Simulation summary

With PBEsol, we obtain for the band of the twist of SiH2 bonded to two Si (mixed with the rock of SiH3 bonded to Si; one mode per cell) at the reacting site after the step Si2H6(g) → Si2H5* + H* (at two neighbouring top atoms (bare Si and bare Si)) on otherwise H-covered Si(111) (1.2 nm² cell) (remark: not checked against measurements; the product may have lower forms) an IIR per cell (E ⊥ surface) of 1.8 km/mol. With PBEsol, we obtain for the band of the Si-O stretch of OH bonded to Si (mixed with the bend of OH bonded to Si; motion of the slab's own bonds; the higher in wavenumber of 2 such; one mode per cell) at the reacting site after the step O-SiMe3* + MoO2Cl2 → O-MoO2Cl* + SiMe3Cl (earlier: SiMe3(NMe2) binds at O-H and loses NMe2 as HNMe2) on OH-terminated α-cristobalite SiO2(101) with 4.9 single Si-OH groups per nm² (1.6 nm² cell) (remark: not checked against measurements; the product may have lower forms) an IIR per cell (E ⊥ surface) of 0.3 km/mol.